We ran r2SCAN on HSE06 geometries on the complex formed by tin on the silicon site and magnesium on the silicon site in alpha-quartz SiO2 (charge -1, spin 1/2, about C1 symmetry) (remark: HSE06, which gave the structure, may spread the hole too far) and found that its N↑ − N↓ summed over all Mg atoms is -0.01 electrons, its N↑ − N↓ summed over all O atoms is 1.01 electrons, its N↑ − N↓ summed over all Si atoms is 0.00 electrons and its N↑ − N↓ summed over all Sn atoms is -0.01 electrons.